Calculations on Ga_In⁰ (site 1 of 2) in ScIn₂GaO₆ (#8) (30-atom supercell, referenced to the pure elements) with DFT (PBEsol) yield an energy of formation of -0.86 eV.

With r2SCAN meta-GGA, we obtain for V_W⁰ (site 1 of 2) in W₂TiMoTe₈ (#25) (24-atom supercell, referenced to the pure elements) (remark: doubtful: it includes the strain energy of another functional's geometry) an energy of formation of 2.59 eV.

With DFT (PBEsol), we obtain for Xeᵢ⁰ in FeCo₂Al₄ (#139) (28-atom supercell, referenced to the pure elements) an energy of formation of 6.73 eV.

Calculations on Cu_Pd⁰ (5-fold site) in La₂Pd₃CuAl₄ (#115) (30-atom supercell, referenced to the pure elements) with SOGGA (remark: doubtful: it includes the strain energy of another functional's geometry) yield an energy of formation of 1.23 eV.

Calculations on As_Al⁰ in GaAl₂BAs₄ (#25) (64-atom supercell, referenced to the pure elements) with DFT-LDA (remark: doubtful: it includes the strain energy of another functional's geometry) yield an energy of formation of 2.45 eV.

With DFT (PBEsol), we obtain for V_Pd⁰ (site 5 of 5) in Pd₁₂In₃Sb (#123) (32-atom supercell, referenced to the pure elements) an energy of formation of 1.11 eV.

Calculations on V_Cl⁰ in LiAgCl₂ (#115) (32-atom supercell, referenced to the pure elements) with r2SCAN meta-GGA yield an energy of formation of 3.49 eV.

Calculations on K_Cs⁰ in CsKCdSn (#38) (32-atom supercell, referenced to the pure elements) with optPBE-vdW (remark: doubtful: it includes the strain energy of another functional's geometry) yield an energy of formation of -0.01 eV.